formula; symmetry; method; calculated minimum direct energy gap less the fundamental gap with the dielectric-dependent range-separated hybrid DD-RSH-CAM [eV]
Zr2MgO5; Cmcm, no. 63; DD-RSH-CAM with spin-orbit coupling; 0.14
BiRbO2; C2/c, no. 15; DD-RSH-CAM with spin-orbit coupling; 0.00
corundum-type Ta2Mg4O9; -; DD-RSH-CAM with spin-orbit coupling; 0.00
HfGeO4; I41/a; DD-RSH-CAM with spin-orbit coupling; 0.05
CuBe2AlTe4; I-4; DD-RSH-CAM with spin-orbit coupling; 0.02
MoWSe3S; P3m1, no. 156; DD-RSH-CAM with spin-orbit coupling; 0.00
SnHfO4; P21/c, no. 14; DD-RSH-CAM with spin-orbit coupling; 0.04
ZrSn2O6; Pca21; DD-RSH-CAM with spin-orbit coupling; 0.00
magnesium metasilicate; Pbcn, no. 60; DD-RSH-CAM; 0.00
Mg2SnGeP4; I-4; DD-RSH-CAM with spin-orbit coupling; 0.00
Sb2Se5; Ama2; DD-RSH-CAM with spin-orbit coupling; 0.00
Mg3ZnO4; Pm-3m; DD-RSH-CAM with spin-orbit coupling; 0.83
YAlF6; R-3; DD-RSH-CAM with spin-orbit coupling; 0.00
AlInCuNaTe4; I-4, no. 82; DD-RSH-CAM with spin-orbit coupling; 0.00
Cd2GeTe4; I-4, no. 82; DD-RSH-CAM with spin-orbit coupling; 0.00
PbCa2S3; Cmcm, no. 63; DD-RSH-CAM with spin-orbit coupling; 0.00
Zr5Mg2O12; P-1, no. 2; DD-RSH-CAM with spin-orbit coupling; 0.06
NH4In4IBr4; P-4, no. 81; DD-RSH-CAM with spin-orbit coupling; 0.16
Al2ZnGeN4; Pmn21, no. 31; DD-RSH-CAM with spin-orbit coupling; 0.00
BaSrPH; P21/c; DD-RSH-CAM with spin-orbit coupling; 0.12
2H-carborundum; P63mc, no. 186; DD-RSH-CAM; 1.86
CH2BN; Pmm2, no. 25; DD-RSH-CAM; 0.05
cristobalite-like germanium(IV) selenide; I-42d, no. 122; DD-RSH-CAM with spin-orbit coupling; 0.37
AgPbZrNbO6; R3; DD-RSH-CAM with spin-orbit coupling; 0.23